DFT results

Pb4SnSe5 [I4/mmm] by GFN1-xTB (tight binding) -> bulk modulus B_0 99 GPa
Ca2ScNbO6 [Pmm2] by MACE-MPA-0+D3(BJ) (machine-learned potential) -> bulk modulus B_0 106 GPa
metacinnabar (HgS) by DFT-LDA -> bulk modulus B_0 67 GPa; vs measured: HgS (phase not stated): bulk modulus 68.6 GPa
Lu₂HgS₄ [#227] by PET-OMat-S+D3(BJ) (machine-learned potential) -> bulk modulus B_0 71 GPa